Calculated properties

Iridium incorporated on the germanium sublattice in alpha-germanium monotelluride (R3m) was studied in r2SCAN+rVV10 with HSE06 band edges (remark: spin-orbit coupling matters here, and is left out; less sure for a partly filled d or f shell; this method missed its lab check), where its (-3/+1) level relative to the valence band maximum equals 0.32 eV and its (-3/+1) level's depth below the conduction band minimum equals 0.40 eV.
Within HSE06+rVV10 on r2SCAN+rVV10 geometries, one Fe atom on free-standing monolayer 1H-MoTe2 with two Te vacancies, one in each face and as close as they can be (remark: not checked against measurements; leaving the opening costs more) is found to have a trans-sheet penetration energy barrier measured from the as-landed position of 0.86 eV.
Within PBE0-D3(BJ)/SMD//B3LYP-D4, Si–N bond rupture upon H3PO4 attack on the silicon nitride model compound Si(NH2)(OH)2-N(SiH3)2 in aqueous media (associative pathway, 3 additional explicit waters, etchant concentration 1 mol/L) (remark: this method missed its lab check) is found to have a Gibbs free energy of association of the separated reactants into the reactant complex at 25 °C of -17.6 kJ mol⁻¹, a Gibbs energy of activation Δ‡G for TS1 measured from the isolated reactants (formation of the Si-O bond, 25 °C) of -1.9 kJ mol⁻¹, a free energy of intermediate 1 (adduct) at 25 °C with respect to the separated reactants of -23.2 kJ mol⁻¹, a ΔG(separated reactants → TS2) at 25 °C (H transfer) of 16.2 kJ mol⁻¹, a Gibbs energy ΔG of the 2nd intermediate (addition complex) relative to the infinitely separated reactants at 25 °C of -8.7 kJ mol⁻¹ and a Gibbs free energy change from the isolated reactants to transition state 3 (silicon–nitrogen bond scission) at 25 °C of 3.1 kJ mol⁻¹.
SiCl/NiSi2(111) adlayer system with Si termination (in-plane cell area 1.15 nm²) was studied in rev-vdW-DF2 (remark: not checked against measurements; the surface itself rearranges), where its integral formation energy per adsorbate at 6.9 nm⁻² coverage, vs. SiH4(g), HCl(g) and H2(g) equals -1.18 eV and its integral formation energy per adsorbate at 7.8 nm⁻² coverage, vs. SiH4(g), HCl(g) and H2(g) equals -1.14 eV.
Within r2SCAN+rVV10, polar orthorhombic (Pca21) ZrO2 with Ti on 6.25% of the cation sites (clamped to the polar phase's (001) plane at -2% biaxial strain, in its own lowest orientation, one quasi-random Zr30Ti2O64 cell) (remark: not checked against measurements) is found to have a calculated band gap (counting any defect levels) of 3.43 eV.
Bismuth incorporated on the aluminum sublattice in aluminum nitride (AlN) (charge-neutral) was studied in DFT (r2SCAN), where its nearest-neighbor Bi–N distance (3 N atoms) equals 2.24 Å, its k_stretch(Bi–N) for the 3 nearest N atoms equals 9.6 eV/Å², its distance between Bi and its 4th closest N neighbour equals 2.35 Å and its spring constant along the line from bismuth to the 4th closest nitrogen atom equals 5.5 eV/Å².
The Li interstitial at the (6,2) double Shockley stacking fault on the (0001) plane in silicon carbide (SiC) (P6_3mc) (4H crystal, Zhdanov numbers ordered toward the Si face, Q = +1, vs. the same defect at its minimum-energy bulk position on the energetically favored side of the polar fault) was studied in r2SCAN (VASP) (remark: not checked against measurements; uncertain by about 0.01 eV from the potential step across the fault), where its site energy E_site for a position adjacent to 4 C and offset 4.7 Å from the middle of the fault toward the anion-polar face equals 0.013 eV, its relative defect energy ΔE at a site with 4 silicon and 6 carbon neighbours, 4.7 Å from the fault mid-plane on the cation-face side equals 1.646 eV, its site energy E_site for a position adjacent to 3 C and offset 12.4 Å from the middle of the fault toward the anion-polar face equals 0.186 eV, its relative defect energy ΔE at a site neighbouring 3 C, 12.7 Å from the fault mid-plane on the cation-face side equals 0.444 eV and its relative defect energy ΔE at a site with 4 silicon and 6 carbon neighbours, 14.8 Å from the fault mid-plane on the cation-face side equals 1.645 eV.
Within DFT (r2SCAN), an In atom (with a share of the trapped electrons; neighbours O at 2.13, 2.21, 2.24, 2.26 and 2.33 Å; nearest metal In at 2.81 Å; 2.71 Å from the defect) at interstitial H (charge -1; as a hydroxyl; nearest metals Ga at 2.3 Å, In at 2.4 Å, Zn at 2.7 Å, In at 2.7 Å and Zn at 2.8 Å) in amorphous 2:1:2 indium-gallium-zinc oxide (remark: a learned potential made the glass; it may ionize in a larger cell; metals trap two of the electrons, and in HSE06 such forms are almost never as stable as charge +1) is found to have a defect-induced increase in the s-electron population of the atom's sphere of 0.06.